Computed values

CsRbKAt3 (space group C2/m); PET-MAD-S 1.6 (machine-learned potential); volume: 56.8 Å^3/atom
Sc3Co6Cd2In (space group C2/m, No. 12); rev-vdW-DF2 (remark: doubtful: it includes the strain energy of another functional's geometry); ΔHf: -0.09 eV per atom
Hg4CdS3Se2 (space group I4mm, No. 107); r²SCAN; ΔHf: -0.20 eV per atom
CoAl5 (space group Pmmm, No. 47); PET-OMat-S (machine-learned potential); volume: 14.7 Å^3/atom
cubic trihafnium tetranitride (space group I-43d, No. 220); PET-OMat-S (machine-learned potential); ΔHf: -1.66 eV per atom
LiSr2AsO (space group P4/mmm); SevenNet-l3i5+D3(BJ) (machine-learned potential); bulk modulus B: 52 GPa
Be2GeSiP4 (space group I-4, No. 82); MACE-MPA-0 (machine-learned potential); volume: 17.2 Å^3/atom
BaSrB2Se5 (space group P1, No. 1), with the lattice vectors of BaSrB2S5; PBEsol; εs: 9.2
PdAu2In (space group I-4m2, No. 119); r2SCAN-L; N(E) within ~0.2 eV of EF: 0.389 states/eV per atom; average electron speed at the Fermi level: 8.920 10⁵ m/s; relative energy vs. the P4/mmm polymorph: 5.52 meV/atom
LaAg4In (space group Cmmm, No. 65); PET-OMAD-S (machine-learned potential); ΔHf: -0.23 eV per atom
C54-titanium disilicide; r²SCAN; intrinsic resistivity at 300 K: 11.2 uOhm cm [observed: resistivity 17 μΩ cm]
SrAg2PbS4 (space group I-42m), +1.5% uniaxial strain along [100]; PBEsol; volume: 22.8 Å^3/atom
CsAcSe2 (space group P6_3/mmc, No. 194); LDA; frequency of the lowest Γ-point optical mode (negative values denote imaginary frequencies): 27.97 cm⁻¹; average electronic part of the relative permittivity: 5.260; static refractive index n(0) averaged over directions: 2.293; birefringence n∥ − n⊥ relative to the optic axis: -0.174
Zr3Pt6Fe2Co (space group C2/m, No. 12); BEEF-vdW; N(E) within ~0.4 eV of EF: 0.613 states/eV per atom; spin polarisation in the vicinity of the Fermi level: -80.61 %; largest on-site spin moment: 2.302 μ_B
Cu3Al3SeS5 (space group P31m); r²SCAN (remark: without LO-TO splitting); ω_max(Γ): 520 cm⁻¹
Mg2Pd3Zn (space group P4/mmm, No. 123); SevenNet-0 (machine-learned potential) (remark: doubtful: it relaxed to a cell whose proportions differ from the given one's by over 8%); arithmetic mean of the Voigt and Reuss shear moduli: 21.79 GPa; Young's modulus E in the Hill approximation: 61.30 GPa; C11: 119.5 GPa; C12: 100.8 GPa; C13: 106.7 GPa; C33: 123.0 GPa
In2AlGaS4 (space group C2, No. 5); PBEsol; volume: 23.3 Å^3/atom
InGaPAs (space group Pmm2, No. 25); r²SCAN; volume: 24.2 Å^3/atom
cubic zinc monoselenide, at a pressure of 0.5 GPa; r²SCAN; εs: 9.4 [observed: ZnSe (cubic, F-43m) at ambient pressure: static permittivity 9.1 (300 K)]
La2NiCuC (space group P4/mmm, No. 123); PET-OMat-S (machine-learned potential); arithmetic mean of the Voigt and Reuss shear moduli: 37.59 GPa; Young's modulus E in the Hill approximation: 98.42 GPa; C11: 154.9 GPa; C12: 47.74 GPa; C13: 33.69 GPa; C33: 242.8 GPa
TiWV2Ge2 (space group P4mm, No. 99); HSE06; N(E) within ~0.2 eV of EF: 0.447 states/eV per atom
Nb3Mo3PtAl (space group R3, No. 146); PBEsol (remark: doubtful); intrinsic resistivity at 300 K: 218.8 uOhm cm
aluminium arsenide (space group P4/nmm, No. 129); rVV10 (remark: doubtful: the gap is so narrow that the bands may be crossed or inverted); calculated lowest direct band-gap energy E_dir: 0.070 eV [observed: AlAs (zincblende, F-43m): smallest direct gap 3.0 eV]
K2VMnF6 (space group Fm-3m, No. 225); PBEsol+U; arithmetic mean of the Voigt and Reuss shear moduli: 31.03 GPa; Young's modulus E in the Hill approximation: 80.94 GPa; C11: 137.0 GPa; C12: 34.94 GPa; C44: 21.97 GPa; largest on-site spin moment: 4.410 μ_B